Computed values

Calculations on the gas-phase reaction Al(CH3CH(CH2)CH3)2(EtCp) → AlH(CH3CH(CH2)CH3)(EtCp) + CH3C(CH2)CH3 with CCSD(T)//PBE0-D3(BJ) (remark: the same calculation in ωB97M-V missed its lab check on main-group barriers) yield an activation enthalpy at 298 K (one step) of 141.0 kJ/mol.

With transition-state theory with Eckart tunneling on r2SCAN-D4//ωB97X-D3(BJ), we obtain for the gas-phase oxidative-addition pathway from RhCl(PF₃) + NH₃ to RhH(NH₂)Cl(PF₃) (remark: the same calculation in ωB97M-V missed its lab check on rates; needs a change of spin, so may be far slower; may be far slower at low pressure) a log10 of the rate constant in cm³ molecule⁻¹ s⁻¹ (100 °C, singlet path, high-pressure limit) of -10.2, a log10 of the rate constant in cm³ molecule⁻¹ s⁻¹ (200 °C, singlet path, high-pressure limit) of -10.9, a log10 of the rate constant in cm³ molecule⁻¹ s⁻¹ (300 °C, singlet path, high-pressure limit) of -11.3 and a log10 of the rate constant in cm³ molecule⁻¹ s⁻¹ (400 °C, singlet path, high-pressure limit) of -11.5.

Calculations on CH₂C(ads) → CHC(ads) + H(ads) on Al-terminated γ-TiAl(110) with harmonic transition-state theory on r2SCAN+rVV10//rev-vdW-DF2 (remark: the same calculation in rev-vdW-DF2 missed its lab check on barriers; the slab's lower magnetic state isn't used) yield a log10 of the forward rate constant in s⁻¹ (200 °C) of 7.7, a log10 of the forward rate constant in s⁻¹ (300 °C) of 8.5, a log10 of the forward rate constant in s⁻¹ (400 °C) of 9.0 and a log10 of the backward rate constant in s⁻¹ (300 °C, per site at unit coverages) of 3.2.

With rev-vdW-DF2, we obtain for an ordered monolayer of the thiol C11H24S (R-SH → RS* + ½ H2, R = undecyl) on bare Mo(110) (remark: not checked against measurements; a small difference, which magnifies errors) a reaction energy per added molecule (on going from 3.58 to 4.09 per nm², negative if favourable) of -3.0 eV and a reaction energy per added molecule (on going from 4.09 to 4.77 per nm², negative if favourable) of -2.9 eV.

Calculations on a Zn atom (bonded to 5 O; 3.68 Å from the defect) at interstitial H (charge -1; as a hydroxyl; nearest metals In at 2.4 Å, Zn at 2.5 Å, Zn at 2.6 Å, Zn at 2.8 Å and Zn at 2.9 Å) in amorphous ternary oxide containing indium and zinc in a mole ratio of 1 to 3 with HSE06 on r2SCAN geometries (remark: such values missed their lab check; a learned potential made the glass; it may ionize in a larger cell; metals trap two of the electrons, and in HSE06 such forms are almost never as stable as charge +1; includes a lasting rearrangement of the glass) yield a quadrupole coupling C_Q of ⁶⁷Zn of -14.3 MHz.

With r2SCAN+rVV10, we obtain for the reaction OH(surface) + 1/2 Br2(g) → Br(surface) + 1/2 O2(g) + 1/2 H2(g) on hydroxyl-terminated cubic bixbyite In₂O₃(111) carrying 3.4 bridging OH groups per nm², after 0.6 OH groups per nm² were each replaced by one Br (lateral cell area of 1.78 nm²) (remark: not checked against measurements) a mean reaction energy (from zero up to this coverage) of 0.68 eV.

Calculations on an ordered monolayer of the carboxylic acid C12H24O2 (R-COOH → RCOO* + ½ H2, R = undecyl) on pristine Cu(100) (5.26 molecules/nm², 2 per cell) with optB88-vdW on rev-vdW-DF2 geometries (remark: not checked against measurements) yield a reaction energy per molecule (from the uncoated surface and the gas, negative if favourable) of -2.29 eV.

Calculations on single Pb adatom on a free-standing pristine 1T-TiS₂ monolayer with RPBE on r2SCAN+rVV10 geometries (remark: the same calculation in r2SCAN+rVV10 missed its lab check) yield a binding energy (at its deepest site, against the free atom, positive if bound) of 2.76 eV and an energy relative to the free atom (at the transition state for passing through) of 1.85 eV.